Computed values

We ran PBEsol on Sc2Rh4ZnAl (R-3m, #166) and found that its bulk modulus is 177 GPa.
When Co5PdPt2 (R3m, #160) is calculated with EAM (force field), the bulk modulus is 203 GPa.
When Cu6SnWSe8 (F-43m, #216) is calculated with PET-OMAD-S (machine-learned potential), the bulk modulus is 52 GPa.
We ran PET-OMat-S (machine-learned potential) on ordered MnAl2.5Ga0.5 (Pbam, #55) (remark: not the ground state) and found that its bulk modulus is 104 GPa.
We ran PET-OMat-S (machine-learned potential) on ZrTi2C (Cmmm, #65) and found that its bulk modulus is 117 GPa.
We ran PET-MAD-S 1.6 (machine-learned potential) on YPd (Cmcm, #63) and found that its bulk modulus is 76 GPa.
We ran r²SCAN on Zr3TiIn2C2 (P3m1, #156) and found that its bulk modulus is 127 GPa.
We ran PBEsol on ZrPt5Ag2 (I4/mmm, #139) and found that its bulk modulus is 209 GPa.
We ran PBEsol on LiCaH3 (Pm-3m, #221) and found that its bulk modulus is 51 GPa.
When Hf2Co3NiSi4 (P-4m2, #115) is calculated with PBEsol, the bulk modulus is 197 GPa.
We ran PBEsol on WNi4Al (F-43m, #216) (keeping the WMn4Al lattice) and found that its bulk modulus is 231 GPa.
When RaMgSbH (P3m1) is calculated with r²SCAN, the bulk modulus is 36 GPa.
We ran SevenNet-l3i5 (machine-learned potential) on LaZrO2 (R-3m, #166) and found that its bulk modulus is 191 GPa.
We ran PBEsol on Rb2CaMgAs2 (P-4m2) and found that its bulk modulus is 25 GPa.
When KMnAs (P4/nmm, #129) (at p = 4.5 GPa) is calculated with PET-OMat-S (machine-learned potential) (remark: doubtful: it relaxed to a cell whose proportions differ from the given one's by over 8%), the bulk modulus is 49 GPa.
When TiMo2 (Fd-3m, #227) is calculated with MACE-MPA-0 (machine-learned potential), the bulk modulus is 207 GPa.
When CaLa2CoO6 (R-3, #148) is calculated with PBEsol, the bulk modulus is 140 GPa.
We ran MACE-MPA-0 (machine-learned potential) on CaScIrPt (Amm2, #38) (remark: doubtful: it relaxed to a cell whose proportions differ from the given one's by over 8%) and found that its bulk modulus is 73 GPa.
When Sr3ZrTi2O9 (P-3m1) is calculated with rigid-ion Morse (force field), the bulk modulus is 170 GPa.
We ran optPBE-vdW on SrLiP (P63/mmc, #194) and found that its bulk modulus is 46 GPa.
When Mn4CoPd15 (P4/mmm, #123) is calculated with MACE-MPA-0 (machine-learned potential), the bulk modulus is 144 GPa.
We ran r²SCAN on Ag2MgI4 (Cmmm, #65) and found that its bulk modulus is 27 GPa.
When CuSiP2 (I-42d) is calculated with PET-OMAD-S (machine-learned potential), the bulk modulus is 100 GPa.
We ran PBEsol on IrSbTe (Pmn21) (on the lattice of IrAsTe) and found that its bulk modulus is 223 GPa.